Computed values

r2SCAN+rVV10 predicts that orthorhombic cadmium tin nitride has a formation enthalpy of 0.05 eV/atom.
r2SCAN+rVV10 gives Sn4Sr3As4 (#12) a B0 of 46 GPa.
DFT (r2SCAN) gives Ca7Ti6Al5 (P-4m2) a volume per atom of 27.1 Å^3/atom.
the study of doping limits (r2SCAN+rVV10, against HSE06's band edges) predicts that InCuLa2S5 (#36) has an E_pin(p-type) − E_VBM of 0.01 eV and an n-type doping limit below the conduction band minimum of -0.01 eV.
DFT (r2SCAN) gives CdMg3Na4H12 (#14) a formation enthalpy of -0.22 eV/atom.
DFT (r2SCAN) gives BiNb (#82) a density of 9.52 g/cm3, an energy relative to the most stable decomposition products of 95 meV per atom, a cohesive energy Ec of 4.32 eV/atom and an electronic density of states at the Fermi level N(EF) of 0.47 per eV per atom.
DFT (r2SCAN) gives Cs2InAlO4 (I-4) a density of 5.16 g/cm3, an energy relative to the most stable decomposition products of 27 meV per atom and a cohesive energy Ec of 4.54 eV/atom.
G0W0@r2SCAN gives BaCa3(O2)4 (P2/c) (start: r²SCAN) a minimum direct band gap Eg (G0W0 on r2SCAN) of 5.31 eV and a minimum direct gap minus fundamental gap from G0W0 on top of r2SCAN of 0.00 eV.